DFT results

| Compound | Space group | Case | Functional | Remark | Bulk elastic modulus [GPa] | measured |
|---|---|---|---|---|---|---|
| ordered In₀.₅Al₀.₅S | R3̄m, no. 166 | - | optB88-vdW | - | 57 | - |
| Sr3Li2Zn2Sb4 | P-3m1 | - | MACE-MPA-0 (machine-learned potential) | - | 39 | - |
| Os₄Rh₅ | I4/mmm, no. 139 | - | PET-OMat-S (machine-learned potential) | - | 291 | - |
| ordered Mg₀.₅Cd₀.₅ | R3̄m, no. 166 | - | LDA | - | 62 | - |
| CaCoAgSi₂ | I4̄m2, no. 119 | with the lattice vectors of CaCoCuSi₂ | PBEsol | - | 155 | - |
| LuZrSbO₆ | P312, no. 149 | - | r2SCAN | - | 162 | - |
| CsCl-type uranium antimonide | - | - | r2SCAN | - | 83 | bulk modulus = 84 GPa (8-coordinate, high-pressure phase) |
| MgY₂ | I4/mmm, no. 139 | with the lattice vectors of MgLa₂ | HSE06 | - | 25 | - |
| AgSnSb | P3m1, no. 156 | - | PBEsol | - | 67 | - |
| CaAgGa₃ | I4̄m2, no. 119 | - | HSE06 | - | 63 | - |
| Sc₅Co | C2/m, no. 12 | - | PET-OMat-S (machine-learned potential) | - | 57 | - |
| CuMoO4-III | P-1 | - | PBEsol | not the ground state | 96 | bulk modulus = 62 GPa (α, powder, third-order Birch-Murnaghan fit, B0' = 5.1, high-pressure XRD) |
| In₄NPAs₂ | P3m1, no. 156 | - | PET-OMAD-S (machine-learned potential) | - | 65 | - |
| Sc₃Hf₂NbIr₆ | Cmmm, no. 65 | - | MACE-MPA-0 (machine-learned potential) | - | 180 | - |
| ordered Sn₀.₅Ge₁.₅Pb₃ | Imm2, no. 44 | - | PET-MAD-S 1.6 (machine-learned potential) | - | 41 | - |
| LuTlSe2 | R-3m | - | PET-OMat-S (machine-learned potential) | - | 41 | - |